Computed values

Within r2SCAN, tetragonal Co4Ga intermetallic [I4/m] is found to have a CIE L* of 82, an a* (CIELAB colour) of 1, a b* of 4 and a chroma in the CIE L*a*b* colour space of 4.
Within r2SCAN, Y2ZnSi2 [C2/m] is found to have a CIE L* of 73, an a* (CIELAB colour) of -2, a b* of 0.00 and a chroma in the CIE L*a*b* colour space of 2.
monoclinic Pt8InGa2 intermetallic [C2/m] was studied in r2SCAN, where its CIE L* equals 81, its a* (CIELAB colour) equals 0.00, its b* equals 5 and its chroma in the CIE L*a*b* colour space equals 5.
Within r2SCAN, cubic VZn6 intermetallic [Fm-3m] is found to have a CIE L* of 71, an a* (CIELAB colour) of 5, a b* of -4 and a chroma in the CIE L*a*b* colour space of 6.
Within r2SCAN, hexagonal Ti4InPN2 [P-6m2] is found to have a CIE L* of 78, an a* (CIELAB colour) of 1, a b* of 2 and a chroma in the CIE L*a*b* colour space of 2.
Within r2SCAN, hexagonal CaAu2Zn3 intermetallic [P6/mmm] is found to have a CIE L* of 91, an a* (CIELAB colour) of 1, a b* of 5 and a chroma in the CIE L*a*b* colour space of 5.
Within r2SCAN, rhombohedral Rh2PdSn4 intermetallic [R-3m] is found to have a CIE L* of 76, an a* (CIELAB colour) of 2, a b* of -3 and a chroma in the CIE L*a*b* colour space of 4.
Within r2SCAN, tetragonal LiAg intermetallic [I4_1/amd] is found to have a CIE L* of 93, an a* (CIELAB colour) of -1, a b* of 2 and a chroma in the CIE L*a*b* colour space of 2.
Within r2SCAN, coldwellite (Pd3Ag2S) is found to have a CIE L* of 71, an a* (CIELAB colour) of -1, a b* of 1 and a chroma in the CIE L*a*b* colour space of 1.
Mg4TaRh5 [P4/mmm] was studied in r2SCAN, where its CIE L* equals 77, its a* (CIELAB colour) equals -1, its b* equals 4 and its chroma in the CIE L*a*b* colour space equals 4.
Within r2SCAN, monoclinic Nb2Rh5Pt5 intermetallic [C2/m] is found to have a CIE L* of 85, an a* (CIELAB colour) of 0.00, a b* of -1 and a chroma in the CIE L*a*b* colour space of 1.
Within r2SCAN, rhombohedral ZnZr4S8 (zinc zirconium sulfide) [R-3m] is found to have a CIE L* of 61, an a* (CIELAB colour) of -6, a b* of -11 and a chroma in the CIE L*a*b* colour space of 13.
monoclinic Sr3Au2In4 intermetallic [C2/m] was studied in r2SCAN, where its CIE L* equals 82, its a* (CIELAB colour) equals -3, its b* equals 8 and its chroma in the CIE L*a*b* colour space equals 9.
Within r2SCAN, MgAg9Zn2 [P4/mmm] is found to have a CIE L* of 93, an a* (CIELAB colour) of 1, a b* of 13 and a chroma in the CIE L*a*b* colour space of 13.
Within r2SCAN+rVV10, tetragonal La5InS4 (lanthanum indium sulfide) [I4/m] is found to have a CIE L* of 66, an a* (CIELAB colour) of 1, a b* of 7 and a chroma in the CIE L*a*b* colour space of 7.
orthorhombic YHfCu10 intermetallic [Pmmm] was studied in r2SCAN, where its CIE L* equals 82, its a* (CIELAB colour) equals 2, its b* equals 8 and its chroma in the CIE L*a*b* colour space equals 8.
Within r2SCAN, orthorhombic PdAsS [Pmn2_1] is found to have a CIE L* of 72, an a* (CIELAB colour) of -3, a b* of -4 and a chroma in the CIE L*a*b* colour space of 5.
Within r2SCAN, Rh3Pt3Sn2 [Pmmm] is found to have a CIE L* of 84, an a* (CIELAB colour) of 0.00, a b* of 3 and a chroma in the CIE L*a*b* colour space of 3.
Within r2SCAN, orthorhombic HfTa2P (hafnium tantalum phosphide) [Cmcm] is found to have a CIE L* of 76, an a* (CIELAB colour) of 2, a b* of 2 and a chroma in the CIE L*a*b* colour space of 3.
cubic MgAl5S8 (magnesium aluminum sulfide) [F-43m] was studied in r2SCAN, where its CIE L* equals 40, its a* (CIELAB colour) equals -7, its b* equals -10 and its chroma in the CIE L*a*b* colour space equals 12.
Within r2SCAN, rhombohedral Ca5Y3S8 (calcium yttrium sulfide) [R-3m] is found to have a CIE L* of 26, an a* (CIELAB colour) of 28, a b* of -11 and a chroma in the CIE L*a*b* colour space of 30.
Within r2SCAN, trigonal TaNbGaB (tantalum niobium gallium boride) [P-3m1] is found to have a CIE L* of 74, an a* (CIELAB colour) of 2, a b* of 1 and a chroma in the CIE L*a*b* colour space of 2.
Within r2SCAN, cubic TiFe4Al intermetallic [F-43m] is found to have a CIE L* of 80, an a* (CIELAB colour) of 2, a b* of 2 and a chroma in the CIE L*a*b* colour space of 3.
Mn2NiZn [P4mm] was studied in r2SCAN, where its CIE L* equals 78, its a* (CIELAB colour) equals -2, its b* equals -2 and its chroma in the CIE L*a*b* colour space equals 3.